First-principles data

compound, space group, case, method, formation energy E_f [eV]
Bi6TeO12, R-3, "neutral O vacancy, O-rich", DFT (r2SCAN), 2.39
Sr3AgSn2, Pnma, "neutral Sr vacancy, Sr-rich", DFT (r2SCAN), 2.82
monoclinic La2NiSnO6, "P21/c, monoclinic", "neutral V_O, O-rich limit", DFT (r2SCAN), 4.71
monoclinic NaTaN2, "P2/c, monoclinic", "neutral V_N, N-rich limit", DFT (r2SCAN), 3.27
tetragonal BaVN2, "P4/nmm, tetragonal", "neutral Vac_N, N-rich limit", DFT (r2SCAN), 2.41
tetragonal SrInN, "P4/nmm, tetragonal", "neutral V_N, N-rich limit", DFT (r2SCAN), 0.44
tetragonal TiPd2Be, "P4/mmm, tetragonal", "neutral V_Pd, Pd-rich limit", DFT (r2SCAN), 2.80
rhombohedral Sn2Te3, "R-3m, rhombohedral", "neutral V_Sn, Sn-rich limit", DFT (r2SCAN), 1.36
Ca2Au3As, Cmce, "neutral Ca vacancy, Ca-rich", DFT (r2SCAN), 3.08
orthorhombic BiAsS3, "Pna21, orthorhombic", "neutral V_Bi, Bi-rich limit", DFT (r2SCAN), 2.45
rhombohedral Sc2GeS, "R-3m, rhombohedral", "neutral V_S, S-rich limit", DFT (r2SCAN), 4.98
monoclinic Ag2CdGeTe2Se2, "C2, monoclinic", "neutral V_Ag, Ag-rich limit", DFT (r2SCAN), 0.40